Simulation summary

compound  space group  case  method  remark  γ_surf [J/m²]
cobalt platinum silicide (CoPtSi2)  #4  (001) surface plane, 14.1 Å thick film  r²SCAN  -  0.95
CaGa4 intermetallic  #139  (100) surface plane, 13.0 Å thick film  BEEF-vdW  doubtful: it includes the strain energy of another functional's geometry  0.54
Pd6Au5In intermetallic  #71  (001) surface plane, 18.7 Å thick film  PBEsol  -  1.53
LaAgOSe  P4/nmm  (100) surface, 4.1 Å film  vdW-DF2  -  0.66
Mn  #223  (001) surface plane, 11.5 Å thick film  MEAM (force field)  -  1.54
Y2SSeH2  #164  (11-20) surface plane, 5.6 Å thick film  PBEsol  -  1.24
Cr5Ir intermetallic  #123  (110) surface plane, 4.0 Å thick film  optB88-vdW  doubtful: it includes the strain energy of another functional's geometry  3.09
TiCo2Al3 intermetallic  #123  (110) surface plane, 9.9 Å thick film  HSE06  doubtful: it includes the strain energy of another functional's geometry  2.31
CrMoCN  #156  (11-20) surface plane, 5.6 Å thick film  BEEF-vdW  doubtful: it includes the strain energy of another functional's geometry  2.80
CaLaAgTe3  P21/m  (010) surface, 10.8 Å film  SevenNet-l3i5+D3(BJ) (machine-learned potential)  -  0.89
Ca4RhAg3 intermetallic  #166  (10-10) surface plane, 5.8 Å thick film  HSEsol  doubtful: it includes the strain energy of another functional's geometry  0.73
ordered In0.5Al0.5N  #33  (010) surface plane, 10.0 Å thick film  HSE12s  doubtful: it includes the strain energy of another functional's geometry  1.98
In5Sn6  C2/m  (110) surface, 10.8 Å film  LDA  doubtful: it includes the strain energy of another functional's geometry  0.50
ordered ZnS0.2Te0.8  #44  (100) surface plane, 4.2 Å thick film  vdW-DF2  doubtful: it includes the strain energy of another functional's geometry  0.21
Pb4SnSe2Te3  #44  (010) surface plane, 12.6 Å thick film  HSE12s  doubtful: it includes the strain energy of another functional's geometry  0.09
La3Ru2Cu4 intermetallic  #12  (010) surface plane, 8.4 Å thick film  vdW-DF3-opt2  doubtful: it includes the strain energy of another functional's geometry  1.26